DFT results

Formula & Space group & Case & Method & Remark & Result \\
\hline
the gas-phase dissociative ionization e⁻ + SbClBr2 → SbClBr + Br⁺ + 2 e⁻ & - & - & PBE0-D3(BJ)//ωB97X-D3(BJ) & not checked against measurements & minimum energy thermochemically required for the reaction at 0 K 14.55 eV \\
amorphous GeS2 & - & reaction Ge-S + H2O → Ge-OH + H-S of one molecule with one Ge-S bond, at one 2.26 Å bond picked as typical, with the attacked Ge bonded to 4 S, and the leaving S to 2 Ge at an angle of 82° to the bond, with the molecule beside it, before it reacts & r²SCAN+rVV10 & a learned potential made the glass & separation between the Ge under attack and the departing S 2.26 Å; distance between the attacked Ge and the O of the molecule 3.06 Å; distance d(O–H) between the molecule's O and the H being transferred 0.97 Å; distance of the transferred hydrogen atom from the leaving sulfur atom 4.07 Å \\
gas-phase reaction TaF5(SMe2) → TaF5 + Me2S & - & - & a collision-limit estimate on ωB97M(2)//PBE0-D3(BJ) & not checked against measurements & log₁₀ of the upper-bound high-pressure-limit rate coefficient in s⁻¹ at 200 °C 6.8; log₁₀ of the upper-bound high-pressure-limit rate coefficient in s⁻¹ at 300 °C 8.7; log₁₀ of the upper-bound high-pressure-limit rate coefficient in s⁻¹ at 400 °C 10.1 \\
a-InGaZnO (In:Ga:Zn = 2:1:1) & - & O atom (bonded to 4 In; 3.84 Å from the defect) at interstitial H (charge -1; as H on metal; nearest metals In at 1.8 Å, Ga at 2.4 Å, In at 2.6 Å, In at 3.2 Å and Zn at 3.4 Å) & HSE06 on r²SCAN geometries & such values missed their lab check; a learned potential made the glass; usually not the lowest form at this charge; includes a lasting rearrangement of the glass; the sign means little, as η is near 1 & C_Q(¹⁷O) -2.90 MHz \\
regular indium-oxygen bond near the interface of amorphous SiO$_{2}$ on amorphous InGaZnO$_{4}$ & - & 1.8 Å into the amorphous InGaZnO4 from interface 1, total charge 0, reaction: among the atoms of In-O + HF, a step that breaks In-O, In-O, Zn-O, Zn-F, Zn-O and O-H and forms In-O, In-F, Zn-O, Zn-O and O-H & HSE06 & one path at one site in one model; may include a change elsewhere in the stack; not checked against measurements & reaction energy -0.14 eV \\
amorphous In-Ga oxide (In:Ga = 1:1) & - & O atom (bonded to 2 In and 1 Ga; 3.15 Å from the defect) at an O vacancy (charge +2; the missing O was bonded to 2 In and 1 Ga; nearest metals In at 2.1 Å, In at 2.4 Å, Ga at 2.6 Å, Ga at 3.6 Å and In at 3.7 Å) & r²SCAN & such values missed their lab check; a learned potential made the glass; includes a lasting rearrangement of the glass & C_Q(¹⁷O) 5.37 MHz; EFG asymmetry parameter η 0.39 \\
O_i in a-In-Zn-O (In:Zn = 2:1) & - & at a site where it rests at charge 0 as a peroxide ion, with O bonded to Zn at 2.03 Å, In at 2.18 Å, Zn at 2.44 Å, and O bonded to Zn at 2.09 Å, In at 2.28 Å, In at 2.56 Å & HSE06 & a learned potential made the glass; not checked against measurements, and a related check on crystals missed; a single hole may be bound too weakly; one site in one model & effective two-electron correlation energy (U_eff) -0.87 eV \\
Gd-doped antipolar orthorhombic Pbca Hf$_{0.5}$Zr$_{0.5}$O$_{2}$ with 6.25% Gd on the cation sites and 1.56% charge-compensating O vacancies on the O sites & - & clamped to the polar phase's (111) plane at +2% biaxial strain, in its own lowest orientation, one quasi-random Hf15Zr15Gd2O63 cell & r²SCAN+rVV10 & not checked against measurements; 4f levels left out & calculated energy band gap (counting any defect levels) 4.07 eV \\
the aqueous oxidation of the Si-H bond of Si(GeH3)(SiH3)(OH)-H (a cluster model of SiGe) by HO2⁻ & - & 3 further explicit waters, etchant at 1 mol/L, multistep oxidation & PBE0-D3(BJ)/SMD//B3LYP-D4 & this method missed its lab check & Gibbs free energy of the reactant complex relative to the separated reactants at 25 °C -16.2 kJ mol⁻¹; Gibbs energy of activation Δ‡G for TS1 measured from the isolated reactants (formation of the Si-O bond, 25 °C) 22.7 kJ mol⁻¹; relative Gibbs energy of the intermediate adduct (25 °C, separated reactants taken as zero) -1.1 kJ mol⁻¹; Gibbs energy at 25 °C of the second activated complex (formation of H–O, scission of Si–H and O–O, transfer of hydrogen) taking the separated reactants as zero 38.9 kJ mol⁻¹; relative Gibbs energy of the post-reaction complex (25 °C, separated reactants as zero) -444.6 kJ mol⁻¹ \\
a-SiO$_{2}$ surface at a coverage of 4.1 OH/nm² & - & band of the O-H stretch of hydrogen-bonded OH bonded to Si (the higher in wavenumber of 2 such; one mode per cell) at the reacting site before the step O-H* + SiMe3(NMe2) → O-SiMe2(NMe2)* + CH4, 1.5 nm² cell & PBEsol & one small patch, and a learned potential made the glass & average length of the stretching bonds 0.991 Å \\
the fifth intermediate in the aqueous oxidation of the Si-Sn bond of SiF3-SnH3 (a cluster model of SiGeSn) by HO2⁻ & - & 3 further explicit waters, etchant at 1 mol/L, multistep oxidation; at this point: with the bond broken and a new group on the center & ωB97M-V/SMD//B3LYP-D4 & - & net atomic charge of the silicon centre from intrinsic atomic orbitals 2.02 e; leaving Sn atom charge (IAO) -0.13 e \\
gas-phase reaction Se(SiMe3)2 + NH3 → Se(SiMe3)(NH2) + SiHMe3 & - & - & PBE0-D3(BJ) & - & absolute value of the TS imaginary frequency 390 cm-1; N···H separation in the TS structure for the bond undergoing scission 1.104 Å; Se···Si separation in the TS structure for the bond undergoing scission 3.144 Å; d$_{TS}$(Si-H), forming bond 2.190 Å; d$_{TS}$(Se-N), forming bond 2.029 Å \\
hydroxylated α-Al2O3(0001), with 15.3 bridging OH per nm² & - & reaction O-H* + Hf(NEt2)4 → O-Hf(NEt2)3* + HNEt2 (first ligand exchange), 1.37 nm² cell & ωB97M-V//r²SCAN+rVV10 & r2SCAN+rVV10 missed its lab check on barriers; a higher saddle may lie on the way; includes a rearrangement after desorption & overall energy barrier including desorption (largest rise from any state to a later one) 0.72 eV \\
single W atom on a pristine 2D GaSe sheet, one monolayer thick and freestanding & - & - & rev-vdW-DF2 on r²SCAN+rVV10 geometries & the same calculation in r2SCAN+rVV10 missed its lab check; the top is a crossing of two electronic states & penetration transition-state energy vs. free atom -1.05 eV \\
elementary step CH$_{3}$C(CH$_{2}$)N* + * → CH$_{3}$C(CH)N* + H* on Co(0001) & - & - & RPBE//rev-vdW-DF2 & - & forward barrier E$_{a}$,fwd, referenced to the adsorbed reactant 0.58 eV \\
non-crystalline Al$_{2}$SiO$_{5}$ & - & reaction Si-O + NH3 → Si-NH2 + H-O of one molecule with one Si-O bond, at one 1.61 Å bond picked as typical, with the attacked Si bonded to 4 O, and the leaving O to 1 Si and 1 Al at an angle of 150° to the bond & PBE0-D3(BJ) on r²SCAN+rVV10 geometries & a learned potential made the glass & calculated Γ-point band gap of the cell before the molecule is introduced 6.51 eV; calculated Γ-point band gap of the supercell in the pre-reaction complex 6.64 eV \\
pair of neutral He and In atoms in vacuum & - & lowest electronic state found, head-on collision, by centre-of-mass energy & scalar-relativistic r²SCAN & not checked against measurements & minimum approach distance at an energy of 1 eV 1.849 Å; minimum approach distance at an energy of 3 eV 1.520 Å; minimum approach distance at an energy of 10 eV 1.200 Å; minimum approach distance at an energy of 30 eV 0.936 Å; minimum approach distance at an energy of 100 eV 0.660 Å; minimum approach distance at an energy of 300 eV 0.4521 Å \\
bare (0001) β-Si$_{3}$N$_{4}$ & - & Si atom (bonded to 4 H) of intact adsorbed SiH4, coverage 0.67 per nm² & r²SCAN+rVV10 & the surface is metastable, as it has a lower form; at best metastable, as a reacted form is lower & distance from Si to its nearest bonded H neighbour 1.46 Å; maximum bond distance r$_{max}$(Si–H) 1.58 Å; perpendicular height above the outermost heavy atom of the adsorbate-free substrate 1.8 Å \\
clean MgO(100) & - & In atom (bonded to 3 C, and to O of the surface) of intact adsorbed InMe3, coverage 0.71 per nm² & HSE06 ΔSCF on r²SCAN+rVV10 geometries & its lab check passed, but had no case like this; its calibration, in a metal, may not carry over & In 3d5/2 core-electron binding energy (CEBE) from the adsorbate-free substrate's vacuum level on a scale anchored to one measured line 448.43 eV \\
CoSi$_{2}$ (cobalt disilicide) & Fm$\bar{3}$m & O interstitial & r²SCAN & - & relaxation volume in a 192-site supercell 10.4 Å³; separation between the defect atom and its nearest Si neighbour 1.65 Å; Bader net charge of the oxygen atom forming the defect -1.69 e \\
underdense amorphous InGaZnO$_{4}$ of density 5.53 g/cm³ & - & O atom (bonded to 1 Ga and 3 Zn; 3.64 Å from the defect) at an O vacancy holding two H (charge +2; as one H on metal and a hydroxyl; the missing O was bonded to 1 Ga and 2 Zn; nearest metals Ga at 2.1 Å, Zn at 2.2 Å, Zn at 2.5 Å, Zn at 3.3 Å and Ga at 3.9 Å) & r²SCAN & not checked against measurements; a learned potential made the glass; without the cell's charged background, about 0.2 eV higher per unit of positive charge; with the core hole its sign may differ & O 1s XPS binding energy shift (initial-state approximation) referenced to the mean of all O sites in the defect-free film 0.49 eV; ΔE$_{B}$(O 1s, initial state) with respect to the same site in the defect-free cell -0.01 eV \\
bare Ru(0001) & - & inhibitor layer of 1-hexyne (bound by BuCCH → C6H9* + ½ H2), 1.57 nm² cell & r²SCAN+rVV10 & this method missed its lab check on layers' densities and losses & incremental reaction energy per molecule from 0 to 0.6 molecules per nm² -3.19 eV; incremental reaction energy per molecule from 0.6 to 1.3 molecules per nm² -3.17 eV; incremental reaction energy per molecule from 1.3 to 1.9 molecules per nm² -3.15 eV; incremental reaction energy per molecule from 1.9 to 2.5 molecules per nm² -3.02 eV; incremental reaction energy per molecule from 2.5 to 3.8 molecules per nm² -2.45 eV; incremental reaction energy per molecule from 3.8 to 4.4 molecules per nm² -2.67 eV \\
gaseous Co(OMe)2⁻ & - & triplet, anion of: dimethoxocobalt & ωB97X-D3(BJ) & - & central atom–ligand distance d(Co–O) 1.842 Å; angle O-Co-O 174 deg \\
dimerized Si(100)-(2×1) surface saturated with one H atom per dimer atom & - & reaction Si-H* + GeCl4 → Si-Cl* + GeHCl3, 1.18 nm² cell & rev-vdW-DF2//r²SCAN+rVV10 & not checked against measurements & reaction energy before product desorption, relative to the separated reactants -0.67 eV; reaction energy from the separated reactants to the separated products -0.42 eV; byproduct desorption energy, E$_{des}$ 0.25 eV \\